Calculated properties

Li5TlO4 (Pmmn, no. 59) | r2SCAN | theoretical energy band gap 2.06 eV
YCu3Al2O6 (C2/m) | r2SCAN | net magnetization 0.00 μB per atom